crystal, case, functional, remark, "dopant or impurity segregation energy, bulk W substitutional site as zero (negative if trapped) [eV]"
Ge solute atom at the [1-10]-axis Σ3 symmetric tilt CSL boundary on the (112) plane of bcc W, "substitutional at the most open W site, one solute per 0.74 nm²", r²SCAN, this method missed its lab check, -0.11